Within r²SCAN, TbNiGe2 (space group Cmcm) is found to have a temperature coefficient of resistivity at 300 K of 0.36 % per K, a resistivity ρ at T = 77 K of 4.5 micro-ohm cm, a lowest 8 nm nanowire resistivity among the three axes at 300 K of 36 micro-ohm cm, a current-weighted electron mean free path at 300 K of 6.2 nm, a Drude scattering time τ at 300 K of 9.0 fs and a κe (Wiedemann–Franz, 300 K) of 29 W/(m·K).
Within r²SCAN, MgGaAlO4 (space group P4122) is found to have a Fröhlich coupling constant α for electrons of 1.44, a conduction-band polaron binding energy of 132 meV, an effective mass of the electron polaron of 0.46 m₀ and a mean longitudinal optical phonon energy of 90 meV.
Within r²SCAN, BaMg2Al2N4 (space group Cm) (at 600 K) is found to have a median MFP of heat-carrying phonons of 23 nm, a median speed of heat-carrying phonons of 3.5 km/s and a median phonon scattering time for heat-carrying modes of 7.1 ps.
antiperovskite Sm3AlC was studied in r2SCAN + spin-orbit coupling (remark: The undoped crystal's own electrons and holes change the coefficient by 10 μV/K or more up to 10²⁰ per cm³ at 300 K, up to 10²¹ at 600 K and up to 10²¹ at 900 K, and the second set's often at heavier doping and lower temperature too. Those values hang on the overlap, and on giving electrons and holes the same relaxation time. r2SCAN can close a real gap), where its intrinsic Seebeck coefficient at 300 K with DOS scattering equals -24 μV K⁻¹, its intrinsic Seebeck coefficient at 600 K with DOS scattering equals -18 μV K⁻¹ and its intrinsic Seebeck coefficient at 900 K with DOS scattering equals -28 μV K⁻¹.
tetragonal MnGa2Se4 (space group I-42m) (absolute temperature 300 K) was studied in r²SCAN, where its 50% quantile of the κL-weighted phonon frequency distribution equals 39 1/cm and its 90% quantile of the κL-weighted phonon frequency distribution equals 87 1/cm.
orthorhombic Ti2Ge3Si (space group Pmma) was studied in r²SCAN, where its average linear thermal expansion coefficient at 300 K equals 10.8 ppm/°C, its mean coefficient of linear thermal expansion from 300 to 1000 K equals 11.6 ppm/°C, its full-QHA average linear expansion coefficient α at 300 K equals 11.3 ppm/°C, its electronic part of the thermal expansion equals 0.1 ppm/°C, its mode-averaged Grüneisen parameter ⟨γ⟩ at T = 300 K equals 1.52 and its isochoric temperature derivative of pressure at 300 K equals 3.7 MPa/K.
hexagonal Ba3Sb2P (space group P-62m) was studied in r2SCAN+rVV10, where its average phonon frequency of the Ba atoms equals 83 1/cm, its average phonon frequency of the Sb atoms equals 94 1/cm and its average phonon frequency of the P atoms equals 196 1/cm.
orthorhombic CsLaCdTe3 (space group Cmcm) was studied in r2SCAN + spin-orbit coupling, where its a-axis electrical conductivity per relaxation time σ/τ of the undoped material at 900 K equals 7.9e-05 ×10¹⁸ per Ω m s, its b-axis electrical conductivity per relaxation time σ/τ of the undoped material at 900 K equals 1.4e-05 ×10¹⁸ per Ω m s and its undoped electrical conductivity over relaxation time along the c axis at 900 K equals 2.2e-05 ×10¹⁸ per Ω m s.
monoclinic Ca2PtGaO6 (space group P2_1/c) (absolute temperature 300 K) was studied in r²SCAN (remark: metallic, and in good metals electrons carry most of the heat; the lattice part leaves out scattering by electrons, so may be too high), where its κph equals 6.4 W/(m·K), its lattice thermal conductivity κ_pure of isotopically pure material equals 6.4 W/(m·K), its lattice thermal conductivity of a polycrystal with 100 nm grains equals 4.4 W/(m·K), its thermal diffusivity of the lattice equals 2.2 mm²/s, its ρc_v equals 2.92 MJ/(m³ K) and its heat-capacity-weighted phonon–phonon linewidth in per cent of frequency equals 1.9.
Within r2SCAN+U and PBEsol+U, tetragonal UNCl (space group P4/nmm) is found to have a max. polar LO freq. of 618 1/cm.
monoclinic Sr2SiTe2Se2 (space group P2_1/m) (absolute temperature 300 K) was studied in r2SCAN+rVV10, where its cubic force at classical thermal amplitudes (% of harmonic) equals 18, its four-phonon share of heat-carrying phonon scattering in per cent equals 26 and its off-diagonal contribution to lattice thermal conductivity in percent equals 27.
hexagonal Zr6CoGa2 (space group P-62m) was studied in r²SCAN, where its pressure derivative of the highest mode frequency equals 3.5 cm-1/GPa, its Grüneisen constant of the highest-frequency vibration equals 1.83, its lowest Grüneisen parameter among modes from 50 cm-1 upward equals 0.2 and its incompressibility equals 112 GPa.